DFT results

We ran HSE12s on the (001) facet of cubic NiAl12 (Im-3) (d_slab = 3.7 Å) and found that its theoretical band gap is 0.00 eV.
When the (100) facet of tetragonal CrP (I41md) (d_slab = 7.5 Å) is calculated with GGA-PBEsol (remark: doubtful), the theoretical band gap is 0.00 eV.